With r²SCAN, we obtain for InMnLi2S4 [P2/m] a net magnetic moment of 0.5 μB/atom.
With r²SCAN, we obtain for LaSiBO5 [P31] a shear modulus of 68.3 GPa, a Young's modulus of 178 GPa, a Poisson ratio of 0.30, a density of 4.64 g/cm³, a hydrostatic bulk modulus of 145 GPa and a universal anisotropy index of 0.14.